r2SCAN predicts that a nearest-neighbor C_i–O_i pair in 4H-SiC [P63mc] (4H polytype, charge +2, Cs symmetry, local vibrational mode: the 5th highest of 6 found about its light atoms, mostly of atoms other than the defect's C and O, in a phonon gap) (remark: further local modes may be missing) has a fractional contribution to the mode kinetic energy from one C neighbor 1.39 Å from the defect's C of 0.38, a fraction of the mode's kinetic energy on a nearby Si atom of 0.08, a fraction of the mode's kinetic energy on a nearby C atom of 0.07, a fractional contribution to the mode kinetic energy from one C neighbor 1.43 Å from the defect's C of 0.06 and a kinetic energy distribution (KED) fraction for one silicon atom 1.74 Å from the defect's oxygen of 0.03.
r2SCAN gives Bi on Si's site next to interstitial H in diamond cubic Si [Fd-3m] (charge 0, C3v symmetry, local vibrational mode: the highest of 2, mainly a stretch of Si-H) a fraction of the mode's kinetic energy localized on the defect's H atom of 0.97, a kinetic energy distribution (KED) fraction for one silicon atom 1.54 Å from the defect's hydrogen of 0.03 and an angle between ⟨111⟩ and the displacement of the defect H atom of 0 °.
r2SCAN gives a nearest-neighbor H_i–H_i pair in corundum (Al2O3) (charge +2, C1 symmetry, local vibrational mode: the 6th highest of 6, shared by the defect's H and H) a KE(H)/KE(mode) for one of the defect's two H atoms of 0.43, a mode kinetic energy fraction on the second of the defect's two H atoms of 0.42, a mode kinetic energy fraction on O at 0.99 Å from the defect H atom (higher value of 2 such neighbors) of 0.03, a fraction of the mode's kinetic energy on an O atom 0.99 Å from the defect's H (smaller fraction of 2 such atoms) of 0.03 and a polar angle θ of the displacement relative to c (one H of the two in the defect) of 78 °.